## diamond cubic Si (space group Fd-3m), interstitial Sc, charge 0, spin 3/2, about Td symmetry, nucleus: Si with 4 Si at 2.35 Å, 9.73 Å from the atom with the most spin, mean of 12 alike
PBEsol on HSE06 geometries results
remark: the ground state is unsure; sensitive to the k-mesh; the isotropic part lacks core polarization
isotropic HFCC of ²⁹Si: -3.94 MHz
anisotropic part b of the silicon-29 hyperfine interaction (where A∥ = a + 2b): -0.03 MHz

## 4H-SiC (space group P63mc), F on C's site next to interstitial F, 4H polytype, charge +1, spin 1/2, on the quasi-cubic site of C, about C1 symmetry, nucleus: Si with 4 C at 1.89 to 1.91 Å, 3.26 Å from the atom with the most spin
DD-PBE0 on HSE06 geometries results
remark: probably depends on the cell's size; the isotropic part lacks core polarization
isotropic HFCC of ²⁹Si: -129 MHz
anisotropic part b of the silicon-29 hyperfine interaction (where A∥ = a + 2b): -0.50 MHz

## β-trisilicon tetranitride, complex of a hydrogen interstitial defect and a missing nitrogen atom, charge -3, spin 1/2, on the N site with 3 Si at a mean 1.74 Å, about Cs symmetry, nucleus: Si with 1 H at 1.57 Å, 3 N at 1.96 to 2.06 Å and 2 Si at 2.38 Å, with the most spin
DD-PBE0 on HSE06 geometries results
remark: the isotropic part lacks core polarization
isotropic HFCC of ²⁹Si: -813 MHz
anisotropic part b of the silicon-29 hyperfine interaction (where A∥ = a + 2b): -8.30 MHz

## α-quartz silicon(IV) oxide, carbon interstitial defect, charge +1, spin 1/2, about C1 symmetry, nucleus: Si with 3 O at 1.58 Å and 1 C at 1.97 Å, 2.69 Å from the atom with the most spin
DD-PBE0 on HSE06 geometries results
remark: a lower, rearranged state exists; the isotropic part lacks core polarization
isotropic HFCC of ²⁹Si: -166 MHz
anisotropic part b of the silicon-29 hyperfine interaction (where A∥ = a + 2b): -16.8 MHz

## sinoite (disilicon dinitride oxide), complex of a missing oxygen atom and a carbon substitutional on nitrogen, charge 0, spin 1/2, about C1 symmetry, nucleus: Si with 1 O at 1.63 Å, 2 N at 1.72 to 1.73 Å and 1 C at 1.81 Å, 1.81 Å from the atom with the most spin
HSE06 results
remark: the isotropic part lacks core polarization
isotropic HFCC of ²⁹Si: 35.2 MHz
anisotropic part b of the silicon-29 hyperfine interaction (where A∥ = a + 2b): -1.23 MHz

## zinc-blende SiGe (space group F-43m), N on Si's site, an ordered alloy, charge 0, spin 1/2, about Td symmetry, nucleus: Si with 4 Ge at 2.40 to 2.42 Å, 6.2 Å from the atom with the most spin, mean of 12 alike
PBEsol on HSE06 geometries results
remark: the isotropic part lacks core polarization
isotropic HFCC of ²⁹Si: -13.0 MHz
anisotropic part b of the silicon-29 hyperfine interaction (where A∥ = a + 2b): -0.62 MHz